Computed values

[r2SCAN+U] V2O3 (Ibca) (remark: the magnetic order is undecided): magnetization M = 0.00 μB/atom